DFT results

When the band of the O-C stretch of CH3 bonded to O (mixed with the skeletal bend at Si bonded to C and three O; 2 modes per cell) at the reacting site after the step O-H* + Si(nPr)(OMe)3 → O-Si(nPr)(OMe)2* + MeOH on SiO₂(101) (α-cristobalite, 4.9 single silanols/nm²) (supercell cross-section 1.6 nm²) is calculated with DFT-PBEsol (remark: not checked against measurements; the product may have lower forms), the infrared intensity (per cell, field normal to the surface) is 180 km/mol.

When the band of the antisymmetric deformation of SiH3 bonded to Ge (2 modes per cell) at the reacting site after the step SiH4(g) → SiH3* + H* (at the two atoms of one dimer (bare Ge and bare Ge)) on Si(001)-2×1 with adsorbed H on all spectator sites (supercell cross-section 2.4 nm²) is calculated with DFT-PBEsol (remark: not checked against measurements; the product may have lower forms), the infrared intensity (per cell, field normal to the surface) is 1.3 km/mol.

We ran DFT-PBEsol on the band of the scissor of NH2 bonded to Si (5 modes per cell) at the reacting site before the step Mo(CO)6 → Mo(CO)5* + CO on β-Si₃N₄(0001) covered with NH₂ (6.0 nm⁻²) and NH (6.0 nm⁻²) (supercell cross-section 1.5 nm²) (remark: not checked against measurements) and found that its infrared intensity (per cell, field normal to the surface) is 140 km/mol.

We ran DFT-PBEsol on the band of the bend of OH bonded to three Al (the lower in wavenumber of 2 such; 7 modes per cell) on surface-hydroxylated α-Al₂O₃(0001) with both non-bridging (5.1 nm⁻²) and bridging (5.1 nm⁻²) OH (supercell cross-section 1.4 nm²) (remark: not checked against measurements; rough, from few k-points) and found that its infrared intensity (per cell, summed over both in-plane directions) is 2400 km/mol.